Simulation summary

We ran r²SCAN on an O atom (bonded to 1 In, 1 Ga and 2 Zn; 3.12 Å from the defect) at interstitial H (charge -1; as a hydroxyl; nearest metals Zn at 2.4 Å, Zn at 2.4 Å, Zn at 2.4 Å, Zn at 2.9 Å and Zn at 3.0 Å) in amorphous InGaZnO4 (remark: not checked against measurements; a learned potential made the glass; metals trap two of the electrons, and in HSE06 such forms are almost never as stable as charge +1; includes a lasting rearrangement of the glass; without the cell's charged background, about 0.2 eV higher per unit of positive charge; with the core hole its sign may differ) and found that its initial-state O 1s core-level shift (CLS) from the mean O binding energy in the defect-free film is -0.08 eV and its defect-induced initial-state shift in the O 1s binding energy of the same atom is -0.54 eV.